r²SCAN+U run on NiFe2TiO6 (space group R3, #146) finished: total magnetic moment per atom = 0.20 Bohr magnetons per atom